Calculated properties

compound & system & functional & remark & signed height of the middle anion over the average metal z at s = 4.58 Å [angstrom] \\
\hline
α-In2Se3-type AlGaS2Se monolayer, atomic planes S/Al/Se/Ga/S from bottom to top & fixed-lattice homogeneous reversal starting from fourfold metal below and sixfold above, s the path length over all atoms, polar form whose fourfold metal lies below & r²SCAN+rVV10 & not checked against measurements & -0.36 \\